First-principles data

formula	symmetry	system	functional	remark	result
tetragonal CoAu₃	P4/mmm	-	r²SCAN	not the ground state	heat of formation 0.08 eV atom⁻¹
BaMg3O4	Cmmm	-	r²SCAN	-	volume 12.3 A^3/atom
LaMgPtGe2	I-4m2	on the lattice of SrMgPtGe2	r²SCAN	-	basal-plane resistivity due to electron-phonon scattering at 300 K 22.02 μΩ·cm; e-ph resistivity at 300 K (I ∥ c) 27.23 μΩ·cm; dimensionless electron–phonon coupling λ_el-ph 0.311; electronic mean free path ℓ at 300 K 10.10 nm
MnGaSi	I4/mmm	+2% biaxial strain in the (001) plane	r²SCAN	-	a-axis length 3.000 angstrom; cell length c 18.11 angstrom; density 6.226 g cm⁻³; mean NN distance 2.422 angstrom; shortest bond length from Si to its first coordination sphere 2.372 angstrom; longest Si bond length in the first coordination shell 3.000 angstrom